Calculated properties

hybrid DFT (HSE06) predicts that ordered Mg₀.₆Zn₀.₄Te (I-4m2) has a calculated smallest direct gap of 2.616 eV. r²SCAN+rVV10 gives Ba₅Sb₂P₂ (Cc) an energy of formation of -1.3 eV per atom.